Simulation summary

Crystal  Space group  Functional  Result  lab value
Mn2O3  C2/c  HSE06  band gap by HSE06 2.34 eV  Mn2O3 (ζ, perovskite, P-1): band gap 0.45 eV (direct)
Co7Fe4Nb2  R-3m  PBE  largest atomic moment 2.76 μB; magnetisation 1.27 T; size of the spin polarisation at Fermi level 35 %; lead of parallel spins over the best other order 64 meV per magnetic atom  -
Ni3Si  I4/mmm  r2SCAN  shear modulus 86 GPa; Young's modulus 230 GPa  Ni3Si (Pm-3m): Young's modulus 139.3 GPa
FHf2InO5  Imm2  HSE06  calculated band gap 4.85 eV  -